First-principles data

MS-B86bl gives GaNi₂Sc₂Si (C2/m) (remark: doubtful: it includes the strain energy of another functional's geometry) an alloy formation enthalpy from the Imma parent compounds ScNiGa and ScNiSi of 9.907 meV atom⁻¹.